First-principles data

PBE0-D3(BJ) on r2SCAN+rVV10 geometries run on a-La2O3, reaction La-O + H2 → La-H + H-O of one molecule with one La-O bond, one 2.44 Å bond, chosen for its low-lying saddle point, between the attacked La (bonded to 6 O) and the leaving O (bonded to 4 La, at 90°, 119° and 137° to the bond) (remark: not checked against measurements; a learned potential made the glass; the search is unsure in glasses with a metal) finished: ΔE(free molecule + empty glass → pre-reaction complex) = -0.06 eV
r2SCAN molecular dynamics run on OH-terminated α-Al2O3(0001) with 15.3 bridging OH per nm², one impact of a neutral 25 eV Ar atom, normal incidence aimed 1.44 Å from H and 0.95 Å from O, the first 0.8 Å above the top and the second at the top, slab at 0 K, host's highest atom as depth zero with negative values above it (remark: one trajectory, not a mean) finished: projectile nearest-neighbour distance after 37.4 fs = 1.71 Å, projectile nearest-neighbour distance after 52.4 fs = 1.61 Å, projectile nearest-neighbour distance after 128 fs = 2.29 Å, projectile nearest-neighbour distance after 168.7 fs = 1.89 Å, projectile nearest-neighbour distance after 197 fs = 2.38 Å, projectile nearest-neighbour distance after 224.6 fs = 3.12 Å
transition-state theory on r2SCAN+rVV10 run on one Ru adatom at the triangular-microfaceted B step of the Au(111) surface (remark: this method missed its lab check on barriers; the adatom is metastable, as it's lower once it enters or rearranges the surface; the prefactor is assumed, and may be tenfold off; only a scale, as the barrier is under 3 kT) finished: kex,down per path (T = 25 °C) = 6.2e+11 s⁻¹, kex,down per path (T = 100 °C) = 8e+11 s⁻¹, kex,down per path (T = 250 °C) = 1.1e+12 s⁻¹, kex,down per path (T = 400 °C) = 1.3e+12 s⁻¹
PBEsol on rescaled r2SCAN geometries run on Ru (space group P6_3/mmc), defect pair of silicon and off-center chlorine, each replacing one ruthenium atom,, separated by 3.61 Å, their lattice sites by 3.79 Å, 2 host atoms adjacent to both, 3 Ru around Cl, 96-site supercell (remark: the same calculation in r2SCAN missed its lab check on indium's pairs in Cu and Ag; may include binding to the vacancy beside Cl; the interaction reaches far, so further shells and periodic images may matter) finished: binding energy (positive for attraction) = -0.077 eV
rev-vdW-DF2 run on diamond(111) fully terminated by H, one H per top-layer C atom, ordered monolayer of the alkyne C14H26 (C-H* + R-C≡CH → C-CH=CHR*, R = dodecyl), molecules packed at 5.21 per nm², 2 to a cell (remark: not checked against measurements) finished: per-molecule reaction energy ΔEr (from the uncoated surface and gaseous reactant, ΔEr < 0 favorable) = -2.17 eV, reaction energy per unit area relative to the uncoated surface and gas-phase molecules (negative = favorable) = -11.3 eV/nm²
hybrid DFT (HSE06) run on Si-site N complexed with H in the vicinity of the Si(001)–Si4O5N2 interface, z = 2.1 Å into Si, with z = 0 at interface 1 (remark: one site in one model; includes a wider rearrangement of the stack; the passivant doesn't stay bonded at the defect; not checked against measurements) finished: binding energy of H relative to a free H atom (positive if bound), charge state +1 before and after binding = 1.66 eV, binding energy of H relative to a free H atom (positive if bound), charge state 0 before and after binding = 3.48 eV, hydrogen binding energy referenced to the free atom for a Fermi level at the silicon valence band edge (positive when bound) = 2.50 eV, BE relative to gas-phase atomic H (EF = (EC + EV)/2 of Si, positive = favorable binding) = 3.06 eV, hydrogen binding energy referenced to the free atom for a Fermi level at the silicon conduction band edge (positive when bound) = 3.48 eV
optB88-vdW//rev-vdW-DF2 run on CH3OH adsorbate on Ir(111) with an existing adlayer of 1.9 C5H4Me per nm², surface cell area 1.61 nm² (remark: the same calculation in rev-vdW-DF2 missed its lab check on clean surfaces; the clean surface's cell may differ in width; it binds differently on the clean surface) finished: change in adsorption energy relative to the clean surface (positive = weaker binding) = 0.11 eV
LAK with a full core hole on r2SCAN geometries run on amorphous indium-zinc oxide (1:2 In:Zn), O atom (neighbours Zn at 1.97 Å (which has 4 O), In at 2.07 Å (5 O), Zn at 2.10 Å (5 O), Zn at 2.41 Å (4 O); 2.37 Å from the defect) at an O vacancy (charge +2; the missing O was bonded to 2 In and 2 Zn; nearest metals Zn at 2.3 Å, Zn at 2.3 Å, In at 2.7 Å, In at 3.0 Å and Zn at 3.0 Å) (remark: such values missed their lab check; a learned potential made the glass) finished: oxygen K-edge absorption threshold shift ΔE relative to the same atom in the absence of the defect = -0.46 eV, shift of the intensity-weighted mean energy of the O K-edge absorption vs. the same atom with the defect absent = -0.26 eV